{"formula": "InGa₃N₂Sb₂", "sg": "Cm, No. 8", "xc": "MACE-MPA-0 (machine-learned potential)", "shear modulus (VRH average) [GPa]": 18.07, "modulus of elasticity (Hill average) [GPa]": 49.19, "Poisson's ratio (Voigt–Reuss–Hill average)": 0.361, "polycrystalline longitudinal elastic wave velocity v_l [km s⁻¹]": 3.696, "isotropic aggregate V_S [km s⁻¹]": 1.724, "θ_D from the mean sound velocity [K]": 211.7}
{"formula": "indium gallium oxide (In₃GaO₆)", "sg": "R3̄, No. 148", "case": "substitutional Mg impurity at the Ga site (MgGa) (site 1 of 2), 1 of 4 replaced", "xc": "HSE06", "calculated widest DOS gap near the Fermi level E_F [eV]": 2.896, "calculated HOMO-LUMO energy gap ΔE_HL [eV]": 0.000, "net spin magnetization integrated over the cell [μB]": 1, "largest atomic spin magnetic moment [μB]": 0.075}
{"formula": "LaAgSe₂O₈", "sg": "P3̄m1, No. 164", "xc": "SevenNet-0 (machine-learned potential)", "C11 [GPa]": 62.76, "C12 [GPa]": 50.82, "C13 [GPa]": 34.96, "C33 [GPa]": 61.20, "C44 [GPa]": -1.61, "highest phonon frequency at q = 0 for the cell used in the calculation [cm^-1]": 835.6}
{"formula": "Pt2Cu", "sg": "I4/mmm", "case": "(001) surface, 22.3 Å film", "xc": "r²SCAN", "calculated energy gap [eV]": 0.00}
{"formula": "Cs₂SnCl₄Br₂", "sg": "I4/mmm, No. 139", "xc": "r²SCAN", "calculated HOMO-LUMO energy gap ΔE_HL [eV]": 2.525}
{"formula": "Fe₂PtNi₄ intermetallic", "sg": "Cm, No. 8", "xc": "EAM (force field)", "shear modulus (VRH average) [GPa]": 58.70, "modulus of elasticity (Hill average) [GPa]": 158.0, "Poisson's ratio (Voigt–Reuss–Hill average)": 0.346, "polycrystalline longitudinal elastic wave velocity v_l [km s⁻¹]": 4.693, "isotropic aggregate V_S [km s⁻¹]": 2.277, "θ_D from the mean sound velocity [K]": 339.0}
{"formula": "Bi₂Sb₂S₃Te₃", "sg": "Pm, No. 6", "case": "2D sheet, 2 monolayers", "xc": "HSE06+D3(BJ)", "calculated energy gap [eV]": 0.91}
{"formula": "lanthanum bismuth telluride (La₂BiTe)", "sg": "I4₁/amd, No. 141", "case": "(001) face, thickness t = 9.7 Å", "xc": "HISS", "calculated energy gap [eV]": 0.00}
{"formula": "potassium copper antimonide (K₂CuSb)", "sg": "Cmcm, No. 63", "case": "substitutional S impurity at the Sb site (SSb), 1 of 8 replaced", "xc": "HSE06", "calculated widest DOS gap near the Fermi level E_F [eV]": 1.495, "calculated HOMO-LUMO energy gap ΔE_HL [eV]": 0.000}
{"formula": "iron diantimonide(010) slab", "sg": "Pnnm, No. 58", "case": "thickness t = 16.1 Å", "xc": "r²SCAN", "remark": "doubtful: it includes the strain energy of another functional's geometry", "surface formation energy [J/m^2]": 1.11}
{"formula": "Al₅P₃As₂(010) slab", "sg": "Cm, No. 8", "case": "thickness t = 7.8 Å", "xc": "HSE06", "average nearest-neighbour interatomic distance [angstrom]": 2.354, "extent of the slab's atomic coordinates along the surface normal [angstrom]": 6.463, "shortest interatomic distance [angstrom]": 2.319}
{"formula": "InGaAsSb(110) slab", "sg": "P222₁, No. 17", "case": "thickness t = 8.6 Å", "xc": "r2SCAN+rVV10+SOC", "EA [eV]": 3.80}